We ran CCSD(T)//ωB97X-D3(BJ) on the unimolecular decomposition of GaF<sub>3</sub>(C<sub>2</sub>H<sub>4</sub>)(g) to GaF<sub>2</sub>(C<sub>2</sub>H<sub>4</sub>)(g) and F(g) (remark: not checked against measurements) and found that its bond dissociation energy (BDE) at 0 K is 5.39 eV.
We ran r2SCAN-D4//ωB97X-D3(BJ) on cleavage of the Sb(SiH<sub>3</sub>)–SiH<sub>3</sub> bond in gas-phase Sb(SiH<sub>3</sub>)<sub>2</sub> (remark: not checked against measurements) and found that its bond dissociation energy (BDE) at 0 K is 2.25 eV.
When the unimolecular decomposition of GeH<sub>3</sub>Br(g) to GeH<sub>3</sub>(g) and Br(g) is calculated with r2SCAN-D4//ωB97X-D3(BJ) (remark: not checked against measurements), the bond dissociation energy (BDE) at 0 K is 3.48 eV.
When the gas-phase dissociation W(iPr)Cl5 → WCl5 + iPr is calculated with ωB97M-V//ωB97X-D3(BJ) (remark: not checked against measurements), the bond dissociation energy (BDE) at 0 K is 0.69 eV.
When the unimolecular decomposition of TiF<sub>4</sub>(g) to TiF<sub>3</sub>(g) and F(g) is calculated with r2SCAN-D4//ωB97X-D3(BJ) (remark: not checked against measurements), the bond dissociation energy (BDE) at 0 K is 6.01 eV.
When the unimolecular decomposition of YHCl<sub>2</sub>(g) to YHCl(g) and Cl(g) is calculated with CCSD(T)//ωB97X-D3(BJ) (remark: not checked against measurements), the bond dissociation energy (BDE) at 0 K is 5.39 eV.
When the gas-phase dissociation SiCl(OSiH3) → Si(OSiH3) + Cl is calculated with PBE0-D3(BJ)//ωB97X-D3(BJ) (remark: not checked against measurements), the bond dissociation energy (BDE) at 0 K is 4.61 eV.
We ran r2SCAN-D4//ωB97X-D3(BJ) on the gas-phase dissociation Hf(OMe)4(PH3) → Hf(OMe)4 + PH3 (remark: not checked against measurements) and found that its bond dissociation energy (BDE) at 0 K is 0.12 eV.
We ran PBE0-D3(BJ)//ωB97X-D3(BJ) on the gas-phase dissociation TiPhCl3 → TiCl3 + Ph (remark: not checked against measurements) and found that its bond dissociation energy (BDE) at 0 K is 2.57 eV.
When the gas-phase dissociation PGMEA → CH3CHOC(O)CH3 + CH2OMe (parent molecule: 1-methoxy-2-propyl acetate) is calculated with PBE0-D3(BJ)//ωB97X-D3(BJ) (remark: not checked against measurements), the bond dissociation energy (BDE) at 0 K is 3.38 eV.
When the gas-phase dissociation GaMe(SH) → Ga(SH) + CH3 is calculated with CCSD(T)//ωB97X-D3(BJ) (remark: not checked against measurements), the bond dissociation energy (BDE) at 0 K is 1.11 eV.
When the gas-phase dissociation WPhCl5 → WPhCl4 + Cl is calculated with B2GP-PLYP-D3(BJ)//ωB97X-D3(BJ) (remark: not checked against measurements), the bond dissociation energy (BDE) at 0 K is 2.02 eV.
We ran r2SCAN-D4//ωB97X-D3(BJ) on the gas-phase dissociation WCp(CO)2 → W(CO)2 + Cp (remark: not checked against measurements; a ground state's spin is unsure) and found that its bond dissociation energy (BDE) at 0 K is 4.63 eV.
When the gas-phase dissociation BCl3(NMe3) → BCl3 + NMe3 is calculated with B2GP-PLYP-D3(BJ)//ωB97X-D3(BJ) (remark: not checked against measurements), the bond dissociation energy (BDE) at 0 K is 1.34 eV.
When the gas-phase dissociation EtSH → C2H5 + SH (parent molecule: ethanethiol) is calculated with PBE0-D3(BJ)//ωB97X-D3(BJ) (remark: not checked against measurements), the bond dissociation energy (BDE) at 0 K is 3.06 eV.
When cleavage of the SnCl<sub>3</sub>–O<sub>2</sub>CH bond in gas-phase SnCl<sub>3</sub>(O<sub>2</sub>CH) is calculated with B2GP-PLYP-D3(BJ)//ωB97X-D3(BJ) (remark: not checked against measurements), the bond dissociation energy (BDE) at 0 K is 3.73 eV.
When the gas-phase dissociation GaMe(tBu) → GaMe + tBu is calculated with ωB97M-V//ωB97X-D3(BJ) (remark: not checked against measurements), the bond dissociation energy (BDE) at 0 K is 0.90 eV.
When the unimolecular decomposition of CH<sub>3</sub>CHF(g) to CH<sub>3</sub>CH(g) and F(g) (parent molecule: 1-fluoroethyl radical) is calculated with PBE0-D3(BJ)//ωB97X-D3(BJ) (remark: not checked against measurements; a ground state's spin is unsure), the bond dissociation energy (BDE) at 0 K is 5.16 eV.
We ran CCSD(T)//ωB97X-D3(BJ) on the dissociation of gaseous CoI into Co and I atoms (remark: not checked against measurements; includes a large, rough spin-orbit shift) and found that its bond dissociation energy (BDE) at 0 K is 2.85 eV.
When the unimolecular decomposition of CClBr(g) to CBr(g) and Cl(g) is calculated with CCSD(T)//ωB97X-D3(BJ) (remark: not checked against measurements), the bond dissociation energy (BDE) at 0 K is 3.33 eV.
When the gas-phase dissociation SiMe3(OH) → SiMe2(OH) + CH3 is calculated with r2SCAN-D4//ωB97X-D3(BJ) (remark: not checked against measurements), the bond dissociation energy (BDE) at 0 K is 3.65 eV.
When the gas-phase dissociation SiCl3(acac) → SiCl2(acac) + Cl (acac: acetylacetonato) is calculated with PBE0-D3(BJ)//ωB97X-D3(BJ) (remark: not checked against measurements), the bond dissociation energy (BDE) at 0 K is 2.84 eV.
When cleavage of the SeO<sub>2</sub>(OH)–OH bond in gas-phase SeO<sub>2</sub>(OH)<sub>2</sub> is calculated with CCSD(T)//ωB97X-D3(BJ) (remark: not checked against measurements), the bond dissociation energy (BDE) at 0 K is 2.94 eV.
We ran PBE0-D3(BJ)//ωB97X-D3(BJ) on the gas-phase dissociation SnH(NH2) → Sn(NH2) + H (remark: not checked against measurements) and found that its bond dissociation energy (BDE) at 0 K is 2.60 eV.
When the unimolecular decomposition of GeOCl<sub>2</sub>(g) to GeOCl(g) and Cl(g) is calculated with r2SCAN-D4//ωB97X-D3(BJ) (remark: not checked against measurements), the bond dissociation energy (BDE) at 0 K is 3.27 eV.
When the gas-phase dissociation SiBr(NMe2)3 → Si(NMe2)3 + Br is calculated with B2GP-PLYP-D3(BJ)//ωB97X-D3(BJ) (remark: not checked against measurements), the bond dissociation energy (BDE) at 0 K is 4.36 eV.
We ran ωB97M-V//ωB97X-D3(BJ) on the unimolecular decomposition of SiHFClBr(g) to SiHFBr(g) and Cl(g) (remark: not checked against measurements) and found that its bond dissociation energy (BDE) at 0 K is 4.88 eV.
When the gas-phase dissociation Rh(MeCp)(C2H4) → Rh(MeCp) + C2H4 is calculated with PBE0-D3(BJ)//ωB97X-D3(BJ) (remark: not checked against measurements), the bond dissociation energy (BDE) at 0 K is 1.96 eV.
We ran r2SCAN-D4//ωB97X-D3(BJ) on the unimolecular decomposition of H<sub>2</sub>NO(g) to HNO(g) and H(g) (remark: not checked against measurements) and found that its bond dissociation energy (BDE) at 0 K is 2.96 eV.
When the gas-phase dissociation GeMe3(OPh) → GeMe3 + OPh is calculated with ωB97M-V//ωB97X-D3(BJ) (remark: not checked against measurements), the bond dissociation energy (BDE) at 0 K is 3.36 eV.
When cleavage of the SnH<sub>2</sub>–NH<sub>2</sub> bond in gas-phase SnH<sub>2</sub>(NH<sub>2</sub>) is calculated with PBE0-D3(BJ)//ωB97X-D3(BJ) (remark: not checked against measurements), the bond dissociation energy (BDE) at 0 K is 2.10 eV.
We ran CCSD(T)//ωB97X-D3(BJ) on the unimolecular decomposition of NbO(OH)(g) to Nb(OH)(g) and O(g) (remark: not checked against measurements; some of this molecule's thresholds have a large triples correction) and found that its bond dissociation energy (BDE) at 0 K is 7.63 eV.